Formula, Space group, System, Method, Remark, Electron affinity χ [eV]
MgHgI2, -, "(11-20) film, about 8 Å thick (on the ordered crystal's own axes), with Cl for the outermost I", DFT (LDA), -, 3.4
tetragonal thallium monosulfide, I4/mcm, "(100) face, 11.5 Å thick film", r²SCAN+rVV10, -, 4.6
CaO3, Aea2, "(100) face, 11.3 Å thick film", DFT-PBEsol, -, 2.4
ordered SnS1.5Se0.5, -, "Sb_Se center in a sheet, 1/6 substitution", HISS, doubtful, 5.7
Br3ClGeRb2, Immm, "(100) face, 12.9 Å thick film", rMS-RPBEl, -, 3.0
BiLaO4, C2/c, "(001) face, 6.2 Å thick film", DFT-PBEsol, -, 4.7
ordered Sn0.2Ge0.8Te, Cm, "(010) face, 6.3 Å thick film", DFT-PBEsol, -, 4.3
LaPTe, Pnma, "(010) surface, 8.0 Å film", HSEsol, -, 4.3
ordered MoS0.5Te1.5, C2/m, "two-dimensional (2D) nanosheet, 2 ML", r²SCAN+rVV10, -, 3.8
MgN4WZn2, I-42m, "(100) face, 9.4 Å thick film", DFT-r2SCAN, -, 5.2
calcium zirconium trioxide, -, "(010) thin film, thickness t ≈ 10 Å (ordered-cell indices), Sr substitution at the outermost Ca sites", mBEEF, -, 1.2
CuLaO3, Ama2, "(010) face, 19.0 Å thick film", DFT-r2SCAN, -, 4.0